First-principles data

GGA-PBEsol run on Rb2SnZn2Te4 (space group C2/m, No. 12) (remark: without LO-TO splitting) finished: highest zone-center phonon = 193 cm-1